formula & system & method & remark & C_Q (e²qQ/h) of ¹⁷O [MHz] \\
\hline
low-density a-InGaZnO$_4$ (ρ = 5.24 g/cm³) & O atom (bonded to 2 Ga and 1 Zn; 3.21 Å from the defect) at interstitial H (charge -1; as H on metal; nearest metals Ga at 1.6 Å, Zn at 1.8 Å, Ga at 3.0 Å, Zn at 3.2 Å and Ga at 3.3 Å) & HSE06 on r2SCAN geometries & such values missed their lab check; a learned potential made the glass; usually not the lowest form at this charge & 5.42 \\